compound; space group; method; average volume per atom [Å3/atom]
ordered Hg₀.₆Zn₀.₄Te; I4̄m2, #119; r2SCAN+rVV10; 32